Simulation summary

[optB88-vdW//rev-vdW-DF2] H₂O₂ on the (111) surface of rhodium (remark: the same calculation in rev-vdW-DF2 missed its lab check; some starts fell apart, so it may be short-lived): adsorption energy E_ads (negative = bound) = -0.66 eV, formation energy relative to H₂O(g) and H₂(g) = 2.74 eV
[r²SCAN+rVV10] hexafluoroacetylacetone (enol) adsorbed on bare AlN(10-10), 1.08 intact molecules per nm² (remark: not checked against measurements; at best metastable, as a reacted form is lower in r2SCAN+rVV10): adsorption energy (negative if bound) = -3.61 eV